{"compound": "AgCuAl (1 0 0) surface", "space_group": "Imm2, No. 44", "system": "6.0 Å thick layer", "method": "DFT (LDA)", "remark": "doubtful: it includes the strain energy of another functional's geometry", "surface energy [J m⁻²]": 1.57}